First-principles data

Crystal  Symmetry  System  Method  Remark  aa component of the squared intraband plasma frequency, (ħω_p,aa)² [eV²]  Square of the intraband plasma energy along the b axis [eV²]  Squared Drude plasma frequency (ħω_p)² along c [eV²]
Nb₅B₆  Cmmm  with lattice parameters ordered a < b  r2SCAN meta-GGA  not checked against measurements  27.6  25.9  22.8